First-principles data

Mg2PbSnS4 (P2/m) by PET-OMat-S (machine-learned potential) (remark: without LO-TO splitting) => highest Γ-point phonon frequency 260 cm^-1
ordered LaCd0.5Zn0.5BiO (P-4m2) by MACE-MPA-0 (machine-learned potential) (remark: without LO-TO splitting) => highest Γ-point phonon frequency 344 cm^-1
Sn3NbN (Pm-3m) by PET-OMat-S (machine-learned potential) (remark: without LO-TO splitting) => highest Γ-point phonon frequency 252 cm^-1
Au2ClF3 (C2) by rVV10 (remark: without LO-TO splitting) => highest Γ-point phonon frequency 440 cm^-1
CaCu3O4 (Cmmm) by MACE-MPA-0 (machine-learned potential) (remark: without LO-TO splitting) => highest Γ-point phonon frequency 529 cm^-1
TaTiRu3Co3 (P-4m2) by SevenNet-0 (machine-learned potential) (remark: without LO-TO splitting) => highest Γ-point phonon frequency 209 cm^-1
body-centered tetragonal niobium dioxide (I4_1/a), (001)-plane biaxial strain: +1%, cell clamped out of plane by MACE-MPA-0 (machine-learned potential) (remark: without LO-TO splitting) => highest Γ-point phonon frequency 600 cm^-1
NbPt8 (I4/mmm) by GFN1-xTB (tight binding) (remark: without LO-TO splitting) => highest Γ-point phonon frequency 140 cm^-1
Ag7Ni2 (I4/mmm) by EAM (force field) (remark: without LO-TO splitting) => highest Γ-point phonon frequency 205 cm^-1
Mo2Ir3Co3 (P-6m2) by PET-OMat-S (machine-learned potential) (remark: without LO-TO splitting) => highest Γ-point phonon frequency 241 cm^-1
Zr3Ni4 (I4/mmm) by PBEsol (remark: without LO-TO splitting) => highest Γ-point phonon frequency 215 cm^-1
Ca2Ti2SnO8 (C2/m) by r2SCAN+D3(BJ)-ATM (remark: without LO-TO splitting) => highest Γ-point phonon frequency 686 cm^-1